Computed values

## trigonal Ga2AlBSb4 (space group P3m1), (0001) biaxial strain, ε = +2%
HSE06 results
theoretical band gap: 0.00 eV